Calculated properties

We ran HSE on diffusion of interstitial Fe in α-quartz SiO2 (space group No. 154) (path: the lowest for long-range travel along one line, charge +1) (remark: not checked against measurements) and found that its E_m is 0.11 eV and its activation volume for migration (positive when the barrier increases with pressure) is -5.2 Å^3.

We ran GGA-PBEsol on the Y adatom on Al/Y-terminated C15 Al2Y(110) (ideal cut, lowest-energy termination) (remark: the same calculation in r2SCAN missed its lab check on pure metals' adatoms; its lowest form is Y on Al's site plus Al adatom; this ideal face wouldn't be stable in equilibrium) and found that its migration barrier parallel to [-110] is 1.67 eV, its total activation energy of diffusion (E_form + E_mig) in the [-110] direction, stoichiometric crystal at 300 °C is 2.15 eV and its saddle-point energy for migration along [-110] relative to the path's lowest metastable state is 1.37 eV.